Simulation summary

crystal  symmetry  method  result
Cu3TiTe4  P-43m, cubic  r²SCAN+rVV10  states at the Fermi level 0.86 per eV per atom
Ag4SF2  P2/m, monoclinic  r²SCAN  interband ε2 (3 eV) 5.2; interband ε2 (5 eV) 3.3
Sr2MgIn  Cmcm, orthorhombic  r²SCAN  elastic constant (C44) 28.0 GPa; elastic constant (C55) 9.3 GPa; elastic constant (C66) 13.2 GPa
Mo3Fe  Cmmm, orthorhombic  r²SCAN  interband ε2 (0.5 eV) 99; interband ε2 (0.75 eV) 69; interband ε2 (1 eV) 54; interband ε2 (1.25 eV) 41; interband ε2 (1.5 eV) 37; interband ε2 (2 eV) 30
Dy3CuSnSe7  P63, hexagonal  r²SCAN  formation energy -1.49 eV/atom
RuIr  Pmmn, orthorhombic  r²SCAN  states at the Fermi level per eV per atom of its element (Ru 4d) 0.86; states at the Fermi level per eV per atom of its element (Ir 5d) 0.74
NiRh3B3  R-3, rhombohedral  r²SCAN  colour CIELAB (L*) 75; colour CIELAB (a*) 0.00; colour CIELAB (b*) 3; colour CIELAB (C*) 3
CuSe3O9  Cc, monoclinic  r²SCAN+U  magnetisation 0.058 T
Sr2Ga2Sn3  Cmcm, orthorhombic  r²SCAN  electrons per atom (filled shells, Ga 4s) 1.4; band centre from the Fermi level (filled shells, Ga 4s) -5.67 eV; electrons per atom (filled shells, Ga 4p) 2.0; band centre from the Fermi level (filled shells, Ga 4p) -3.44 eV; electrons per atom (filled shells, Sn 5s) 1.5; band centre from the Fermi level (filled shells, Sn 5s) -7.27 eV
Mg4Au5Al  P4/mmm, tetragonal  r²SCAN  mean Bader basin volume (Mg) 5.7 Å³; mean Bader basin volume (Au) 28.4 Å³; mean Bader basin volume (Al) 7.2 Å³
SrLa3Ir8  R3m, rhombohedral  r²SCAN  wavelength (dip in reflectance) 670 nm; reflectance (dip in reflectance) 68 %
CsTlHg2Se4  I222, orthorhombic  r²SCAN+rVV10  electrons per atom (filled shells, Cs 5p) 6.0; band centre from the valence band top (filled shells, Cs 5p) -7.06 eV; electrons per atom (filled shells, Tl 6s) 1.2; band centre from the valence band top (filled shells, Tl 6s) -5.80 eV; electrons per atom (filled shells, Tl 6p) 1.6; electrons per atom (filled shells, Hg 5d) 9.9